First-principles data

Within LDA, wurtzite GaN with Sc on 16.7% of the cation sites, with the dopants filling adjacent basal planes in turn (stress-free, Ga40Sc8N48 cell) (remark: the same calculation in r2SCAN+rVV10 missed its lab check) is found to have a basal-plane high-frequency permittivity ε_∞,11, 3 ∥ c of 5.99 and an ε_∞,∥ of 6.05.
wurtzite ZnO with Sr on 8.33% of the cation sites (stress-free, one quasi-random Zn44Sr4O48 cell) was studied in HSE06 (remark: the same calculation in r2SCAN+rVV10 missed its lab check), where its basal-plane high-frequency permittivity ε_∞,11, 3 ∥ c equals 3.69 and its ε_∞,∥ equals 3.73.
GaN (wurtzite), Y content 8.33% of cation sites ((0001) film at 0% biaxial strain, one quasi-random Ga44Y4N48 cell) was studied in GGA-PBEsol (remark: the same calculation in r2SCAN+rVV10 missed its lab check), where its basal-plane high-frequency permittivity ε_∞,11, 3 ∥ c equals 6.08 and its ε_∞,∥ equals 6.25.
Within r²SCAN, Ga0.75Sc0.25N (wurtzite), Al content 33.3% of cation sites (stress-free, one quasi-random Ga20Al16Sc12N48 cell) (remark: the same calculation in r2SCAN+rVV10 missed its lab check) is found to have a basal-plane high-frequency permittivity ε_∞,11, 3 ∥ c of 5.25 and an ε_∞,∥ of 5.43.
Within GGA-PBEsol, Sr and Sn co-doped wurtzite AlN (12.5% and 12.5% of cation sites, respectively) (stress-free, one quasi-random Al36Sr6Sn6N48 cell) (remark: the same calculation in r2SCAN+rVV10 missed its lab check) is found to have a basal-plane high-frequency permittivity ε_∞,11, 3 ∥ c of 5.45 and an ε_∞,∥ of 5.65.
GaN (wurtzite), Sc content 8.33% of cation sites ((0001) film at +3% biaxial strain, one quasi-random Ga44Sc4N48 cell) was studied in r²SCAN (remark: the same calculation in r2SCAN+rVV10 missed its lab check), where its basal-plane high-frequency permittivity ε_∞,11, 3 ∥ c equals 5.74 and its ε_∞,∥ equals 5.72.
Mg and Si co-doped wurtzite AlN (25% and 25% of cation sites, respectively) (stress-free, one quasi-random Al24Mg12Si12N48 cell) was studied in GGA-PBEsol (remark: the same calculation in r2SCAN+rVV10 missed its lab check), where its basal-plane high-frequency permittivity ε_∞,11, 3 ∥ c equals 4.63 and its ε_∞,∥ equals 4.83.
Al0.67Sc0.33N (wurtzite), In content 4.17% of cation sites (stress-free, one quasi-random Al30Sc16In2N48 cell) was studied in HSE06 (remark: the same calculation in r2SCAN+rVV10 missed its lab check), where its basal-plane high-frequency permittivity ε_∞,11, 3 ∥ c equals 4.81 and its ε_∞,∥ equals 5.04.
ZnO (wurtzite), Mg content 16.7% of cation sites ((0001) film at +3% biaxial strain, one quasi-random Zn40Mg8O48 cell) was studied in r2SCAN+rVV10 (remark: this method missed its lab check), where its basal-plane high-frequency permittivity ε_∞,11, 3 ∥ c equals 4.03 and its ε_∞,∥ equals 4.04.
Within r2SCAN+rVV10, Ca and Ta co-doped wurtzite GaN (33.3% and 16.7% of cation sites, respectively) (stress-free, one quasi-random Ga24Ca16Ta8N48 cell) (remark: this method missed its lab check) is found to have a basal-plane high-frequency permittivity ε_∞,11, 3 ∥ c of 5.84 and an ε_∞,∥ of 5.93.
GaN (wurtzite), Er content 4.17% of cation sites (stress-free, one quasi-random Ga46Er2N48 cell) was studied in HSE06 (remark: the same calculation in r2SCAN+rVV10 missed its lab check), where its basal-plane high-frequency permittivity ε_∞,11, 3 ∥ c equals 5.16 and its ε_∞,∥ equals 5.29.
Al0.75Sc0.25N (wurtzite), Si content 6.25% of cation sites, compensating cation vacancies 2.08% of cation sites ((0001) film at 0% biaxial strain, one quasi-random Al32Sc12Si3N48 cell) was studied in LDA (remark: the same calculation in r2SCAN+rVV10 missed its lab check), where its basal-plane high-frequency permittivity ε_∞,11, 3 ∥ c equals 5.16 and its ε_∞,∥ equals 5.43.
Within r2SCAN+rVV10, AlN (wurtzite), Y content 33.3% of cation sites ((0001) film at -2% biaxial strain, one quasi-random Al32Y16N48 cell) (remark: this method missed its lab check) is found to have a basal-plane high-frequency permittivity ε_∞,11, 3 ∥ c of 5.19 and an ε_∞,∥ of 5.26.
Within LDA, wurtzite Al0.75Sc0.25N with 12.5% Be on the cation sublattice compensated by V_N on 4.17% of N sites (stress-free, one quasi-random Al30Sc12Be6N46 cell) (remark: the same calculation in r2SCAN+rVV10 missed its lab check) is found to have a basal-plane high-frequency permittivity ε_∞,11, 3 ∥ c of 5.22 and an ε_∞,∥ of 5.50.
AlN (wurtzite), Sc content 27.1% of cation sites ((0001) film at 0% biaxial strain, one quasi-random Al35Sc13N48 cell) was studied in LDA (remark: the same calculation in r2SCAN+rVV10 missed its lab check), where its basal-plane high-frequency permittivity ε_∞,11, 3 ∥ c equals 5.20 and its ε_∞,∥ equals 5.46.
wurtzite Al0.67Sc0.33N carrying Ti on the cation sublattice at 8.33% site occupancy and C on the anion sublattice at 8.33% site occupancy (stress-free, one quasi-random Al28Sc16Ti4C4N44 cell) was studied in r2SCAN+rVV10 (remark: this method missed its lab check), where its basal-plane high-frequency permittivity ε_∞,11, 3 ∥ c equals 5.58 and its ε_∞,∥ equals 5.95.